GGA-PBEsol run on orthorhombic iridium fluoride IrF4 [Fdd2, no. 43], (010)-oriented surface, 9.5 Å thick film finished: largest local magnetic moment (spin contribution) = 1.321 μB
GGA-PBEsol run on YPdSn [P-62m] finished: average DOS within approximately ±0.4 eV of the Fermi level = 0.389 states/eV per atom, Hill-averaged shear modulus GH = 46.08 GPa, Young's modulus (Voigt–Reuss–Hill average) = 120.8 GPa, elastic constant C11 = 170.2 GPa, elastic constant C12 = 62.93 GPa, elastic constant C13 = 91.32 GPa
HSE run on orthorhombic intermetallic Pt3Ni2Al [Cmmm, no. 65] (remark: doubtful: it includes the strain energy of another functional's geometry) finished: heat of formation = -0.69 eV/atom
HSE run on Mg6MnO8 [Fm-3m], Na substituting for Mg, 4.17% Na finished: computed widest gap in the density of states around EF = 3.594 eV, computed HOMO-LUMO gap = 0.195 eV, total magnetization of the cell = 11 μB, largest local magnetic moment (spin contribution) = 2.799 μB